Calculations on CrO7P2Zn (space group P-1, triclinic) with r2SCAN+U yield an average partial charge on zinc by Bader partitioning of 1.45 e, an average partial charge on chromium by Bader partitioning of 1.54 e, an average partial charge on phosphorus by Bader partitioning of 3.89 e and an average partial charge on oxygen by Bader partitioning of -1.54 e.

Calculations on Ca2Mn2Ge2N (space group C2/m) with r2SCAN yield a C44 of 66.7 GPa, a C55 of 64.8 GPa, a C66 of 53.4 GPa, a C15 of 9.1 GPa, a C25 of 4.9 GPa and a C35 of 3.4 GPa.

Calculations on C30H24Cl6N4O8Zn2 (space group P-1) with r2SCAN+SOC yield a spin splitting of the valence band of 0.00 meV, a valence-band spin-splitting constant of 0.00 eV Å, a conduction-band spin splitting of 0.00 meV and a conduction-band spin-splitting coefficient α of 0.00 eV Å.

Calculations on the Ti-Pd-Au compound TiPd2Au3 (space group P2_1/m, monoclinic) with r2SCAN yield a n(Ti 3d) per atom summed over filled states of 2.7, an occupied Ti 3d band center relative to the Fermi level of -2.51 eV, a n(Pd 4d) per atom summed over filled states of 9.3, an occupied Pd 4d band center relative to the Fermi level of -3.01 eV, a n(Au 5d) per atom summed over filled states of 9.7 and an occupied Au 5d band center relative to the Fermi level of -4.87 eV.

Calculations on TlAg2InSe4 (space group I-4) with r2SCAN+rVV10 yield a Re εr at 633 nm wavelength of 3.7 and an optical dielectric constant (imaginary part, 633 nm) of 6.3.

Calculations on Tl3Tb2HoS6 (thallium terbium holmium sulfide) (space group C2/m, monoclinic) with r2SCAN+rVV10 yield an average partial charge on thallium by Bader partitioning of 0.62 e, an average partial charge on terbium by Bader partitioning of 1.94 e, an average partial charge on holmium by Bader partitioning of 1.95 e and an average partial charge on sulfur by Bader partitioning of -1.28 e.

In experiments on CsPbI3 (phase not stated), the refractive index is 2.46 (at 435 nm). With r2SCAN+rVV10 shifted to the HSE06 gap, we obtain for black orthorhombic cesium lead iodide a refractive index for 589 nm light polarised parallel to the a-axis of 2.49, a nb(589 nm) of 2.57 and a refractive index along the c axis at 589 nm of 2.46.

With r2SCAN, we obtain for the V-Cr-Ir compound VCr2Ir5 (space group Immm, orthorhombic) an ωp of 5.46 eV, a root-mean-square Fermi velocity of 4.87 ×10⁵ m/s, a ρλ of 9.07 ×10⁻¹⁶ Ω m², a smallest principal plasma frequency of 5.20 eV, a largest intraband plasma frequency of 5.84 eV and a ρ × λ (best axis) of 8.08 ×10⁻¹⁶ Ω m².